{"compound": "NbPS", "space_group": "Immm", "system": "(001) face, film 5.9 angstroms in thickness", "method": "DFT-LDA", "work function [eV]": 5.24}
{"compound": "WGeSi", "space_group": "I4mm", "system": "(110) face, film 11.5 angstroms in thickness", "method": "DFT (PBE)", "work function [eV]": 4.31}
{"compound": "L10 TiGa", "system": "(110) face, film 15.7 angstroms in thickness", "method": "DFT (PBEsol)", "work function [eV]": 4.10}
{"compound": "ZrSn2S6", "system": "phosphorus replacing sulfur (P_S) (next to 1 Sn and 2 Zr) in a sheet, P doping level: 16.7%", "method": "DFT-LDA", "work function [eV]": 6.50}
{"compound": "LaTe3", "system": "2D form", "method": "WC", "work function [eV]": 5.34}
{"compound": "rock-salt LaS", "space_group": "Fm-3m", "system": "(001) surface, 11.6 Å film", "method": "DFT (PBEsol)", "work function [eV]": 2.21, "experiment": "LaS (phase not stated): work function = 3.73 eV (1500 K, thermionic emission)"}
{"compound": "TaW2Mo", "space_group": "Cmm2", "system": "(010) face, film 6.8 angstroms in thickness", "method": "DFT-LDA", "work function [eV]": 5.03}
{"compound": "ordered Ga0.5In0.5N", "space_group": "R-3m", "system": "(11-20) face, film 9.5 angstroms in thickness", "method": "PBE+D3(BJ)", "work function [eV]": 4.56}